Calculated properties

## BaRhSi [P213], -3% biaxial strain in the (110) plane, other dimensions held
r2SCAN results
⟨d_NN⟩: 2.540 Å
shortest bond length from Si to its first coordination sphere: 2.324 Å
longest Si–X distance (X = first-shell neighbor): 2.345 Å

## tetragonal ZrFeCoSi [P4222, #93], using the TiFeCoSi cell parameters
PBEsol results
⟨d_NN⟩: 2.384 Å
average first-shell bond length around the Zr site: 2.607 Å

## NbTa [Cmmm], on the lattice of NbMo
r2SCAN results
⟨d_NN⟩: 2.766 Å
average of the 8 shortest interatomic distances from the Ta site: 2.787 Å

## tetragonal Pb2OF2 [P42/nmc, #137], using the Sn2OF2 cell parameters
PBEsol results
⟨d_NN⟩: 2.310 Å
average of the 6 shortest interatomic distances from the Pb site: 2.430 Å

## trigonal ZrSn3Se8 [P-3m1, #164], [11-20], [0001] shear strain component = +1.12%
HSE06+D3 results
⟨d_NN⟩: 2.697 Å
shortest bond length from Sn to its first coordination sphere: 2.684 Å
longest Sn–X distance (X = first-shell neighbor): 2.712 Å

## hexagonal MgZrS2 [P63/mmc, #194], using the MgZrSe2 cell parameters
r2SCAN results
⟨d_NN⟩: 2.719 Å
average of the 6 shortest interatomic distances from the S site: 2.730 Å

## rhombohedral KCd2Hg2Sb3 [R-3m, #166], using the KCd2Hg2As3 cell parameters
r2SCAN results
⟨d_NN⟩: 2.848 Å
average first-shell bond length around the Sb site: 2.814 Å

## monoclinic Cr2Mn [C2/m, #12], +3% biaxial strain parallel to (010), zero out-of-plane strain
r2SCAN results
⟨d_NN⟩: 2.455 Å
shortest bond length from Cr to its first coordination sphere: 2.452 Å
longest Cr–X distance (X = first-shell neighbor): 2.485 Å

## tetragonal ordered Hf0.25Zr0.25Ti0.5PdCuIn [I-42m, #121], using the HfZrTi2Pd4Cu4Al4 cell parameters
r2SCAN results
⟨d_NN⟩: 2.664 Å
average first-shell bond length around the In site: 2.802 Å

## tetragonal ordered Mg0.5Hg0.25Zn0.25S [I-42m, #121], [100], [001] shear strain component = +1.5%
HSE06 results
⟨d_NN⟩: 2.404 Å
shortest bond length from Hg to its first coordination sphere: 2.565 Å
longest Hg–X distance (X = first-shell neighbor): 2.566 Å

## rhombohedral ordered Sc2GeTe0.25Se0.75 [R-3m, #166], using the Sc8Si4TeSe3 cell parameters
r2SCAN results
⟨d_NN⟩: 2.725 Å
average of the 6 shortest interatomic distances from the Ge site: 2.705 Å

## InGa3Al3As7 [R3m], on the lattice of InGa3Al3P7
r2SCAN results
⟨d_NN⟩: 2.378 Å
average of the 4 shortest interatomic distances from the As site: 2.396 Å